Calculated properties

Task: estimate the DFT-HSE06 result for Sc incorporated on the Hf sublattice complexed with H at an interstitial site in HfZrO4 (Pc, monoclinic) (total spin moment of 0 μB in the 0 charge state and 1 μB in the -1 charge state) (remark: one charge is never the lowest (negative U); the host also self-traps holes; such energies were too low in their lab check).
Answer: vertical luminescence energy for valence-band hole capture, initial defect charge -1 4.29 eV